formula & space group & functional & result \\
\hline
MgCa$_{2}$NAs & P4/mmm & GGA-PBEsol & bulk elastic modulus 72 GPa \\
InTi$_{2}$YC & P4/mmm & PET-OMat-S (machine-learned potential) & formation energy -0.47 eV atom⁻¹ \\